With rigid-ion Morse (force field), we obtain for CaO6SrTiZr (space group P4/n, No. 85) (+2.4% [110] uniaxial strain) an elastic strain energy of 4.629 meV atom⁻¹ and a tension-positive uniaxial stress of 4.730 GPa.
Calculations on SnGeSe2 (space group R-3m) (+3% biaxial strain in the (11-20) plane, other dimensions held) with PBE yield an elastic strain energy of 16.31 meV atom⁻¹ and an average in-plane normal stress (+ tensile, − compressive) of 3.358 GPa.
Calculations on HgGeSb2 (space group R3m) (+1.6% uniaxial strain along [0001]) with MACE-MPA-0 (machine-learned potential) yield an elastic strain energy of 0.937 meV atom⁻¹ and a tension-positive uniaxial stress of 0.570 GPa.
With PET-MAD-S 1.6 (machine-learned potential), we obtain for CoNi2Al3 (space group P4/mmm) (+6.75% shear strain between [100] and [001]) an elastic strain energy of 23.15 meV atom⁻¹ and a σ_shear of 9.500 GPa.
With PET-MAD-S 1.6 (machine-learned potential), we obtain for Mg2Pb3S4Se (space group Imm2, No. 44) (+3% (001) biaxial strain, out-of-plane dimension fixed) an elastic strain energy of 16.13 meV atom⁻¹ and an average in-plane normal stress (+ tensile, − compressive) of 3.409 GPa.
With SevenNet-0 (machine-learned potential), we obtain for CP4Zr4 (space group I4/mmm, No. 139) (ε_biax = +0.75% in the (001) plane) an elastic strain energy of 0.423 meV atom⁻¹ and an average in-plane normal stress (+ tensile, − compressive) of 0.096 GPa.
Calculations on Ge6SeTe5 (space group Cm, No. 8) (ε_biax = +2% in the (001) plane) with SCAN yield an elastic strain energy of 4.083 meV atom⁻¹ and an average in-plane normal stress (+ tensile, − compressive) of 1.257 GPa.
Calculations on hexagonal cadmium monosulfide (applied [11-20]–[0001] shear of +6.75%) with Stillinger-Weber (force field) yield an elastic strain energy of 13.74 meV atom⁻¹ and a σ_shear of 2.637 GPa.
Calculations on a free-standing 2D crystal of PtS4Se4Sn2Zr (+1.5% in-plane uniaxial strain perpendicular to the shortest lattice vector) with PET-MAD-S 1.6 (machine-learned potential) yield an elastic strain energy of 1.802 meV atom⁻¹ and a uniaxial stress (tension positive) of 0.956 N/m.
Calculations on C7Si (space group P-43m, No. 215) (ε_biax = +1% in the (001) plane) with Tersoff (force field) yield an elastic strain energy of 3.351 meV atom⁻¹ and an average in-plane normal stress (+ tensile, − compressive) of 7.861 GPa.
With PBEsol, we obtain for TiAl3-type Pd3V (ε_biax = -2.4% in the (001) plane) (remark: doubtful) an elastic strain energy of 14.53 meV atom⁻¹.
With MEAM (force field), we obtain for iron palladium (space group P63/mmc, No. 194) (ε_biax = +2% in the (0001) plane) an elastic strain energy of 9.246 meV atom⁻¹ and an average in-plane normal stress (+ tensile, − compressive) of 5.123 GPa.
With MACE-MPA-0+D3(BJ) (machine-learned potential), we obtain for HfLi8O6 (space group R-3, No. 148) (+3% (0001) biaxial strain, out-of-plane dimension fixed) an elastic strain energy of 12.33 meV atom⁻¹ and an average in-plane normal stress (+ tensile, − compressive) of 7.062 GPa.
With PBE+D3(BJ), we obtain for ordered Hf0.6Zr0.4Se2 (space group P-3m1, No. 164) (+1% (0001) biaxial strain, out-of-plane dimension fixed) an elastic strain energy of 2.127 meV atom⁻¹ and an average in-plane normal stress (+ tensile, − compressive) of 1.363 GPa.
With PET-OMAD-S (machine-learned potential), we obtain for AlCu4In3O8 (space group P2/m, No. 10) ([001] axis strained by +1%, remaining dimensions unchanged) an elastic strain energy of 1.463 meV atom⁻¹ and a tension-positive uniaxial stress of 3.630 GPa.
With PBE, we obtain for WGeSiO6 (space group P2) (+2% biaxial strain in the (001) plane) an elastic strain energy of 4.946 meV atom⁻¹ and an average in-plane normal stress (+ tensile, − compressive) of 2.570 GPa.